Mg2O3Zn (P4/nmm), +3% [100] uniaxial strain by DFT (PBEsol) → E(ε) − E(0) 6.517 meV atom⁻¹, uniaxial stress σ (positive in tension) 7.372 GPa
As5Ga4In2P (Pmm2), -2.4% [001] uniaxial strain by SevenNet-l3i5+D3(BJ) (machine-learned potential) → mean atomic volume 24.0 Å3/atom
Cl8Pb3Sn (Cm) by r2SCAN meta-GGA → static dielectric constant ε_0 24.0
Cu3S2Se (R3m) by HSE06 hybrid DFT → calculated bandgap 0.00 eV